crystal; system; theory; remark; result
dried amorphous SiO2, with strained, exposed Si and 1.4 free OH per nm²; "C atom (in C5H9O2; bonded to 3 H and C; one of 3 alike) of reacted tBuCOOH (split into C5H9O2 (on Si) and H (on O)), coverage 0.69 per nm²"; r²SCAN+rVV10; "one small patch, and a learned potential made the glass; the surface is metastable, as it has a lower form; other products may be lower"; "length of the C–H bond 1.09 Å; r(C-C) 1.53 Å; height above the topmost non-hydrogen atom of the adsorbate-free surface 2.4 Å"
surface-hydroxylated m-HfO₂(1̄11) (2.3 OH_t and 2.3 OH_br per nm²); "C atom (bonded to 3 H and C; one of 2 alike) of intact adsorbed acetylacetone (enol), coverage 0.76 per nm²"; r²SCAN+rVV10; "at best metastable, as a reacted form is lower; a bond of the surface opens"; "length of the C–H bond 1.09 Å; r(C-C) 1.52 Å; height above the topmost non-hydrogen atom of the adsorbate-free surface 1.8 Å"
(0001) surface of ruthenium with every fcc hollow occupied by one hydrogen atom; "C atom (in C9H24NO3Si, which has no bond to the surface; bonded to 2 H, N and C) of reacted (3-aminopropyl)triethoxysilane (turned into C9H24NO3Si (with H from the slab, with no bond to the surface)), coverage 0.63 per nm²"; r²SCAN+rVV10; other products may be lower; "length of the C–H bond 1.09 Å; length of the C–N bond 1.49 Å; r(C-C) 1.52 Å; height above the topmost non-hydrogen atom of the adsorbate-free surface 4.3 Å"